Computed values

When ordered MgTe₀.₇₅S₀.₂₅ [Pmm2] is calculated with r2SCAN+rVV10, the one-dimensional rms displacement of Mg atoms at 298 K is 0.136 Å, the one-dimensional rms displacement of Te atoms at 298 K is 0.127 Å and the one-dimensional rms displacement of S atoms at 298 K is 0.118 Å.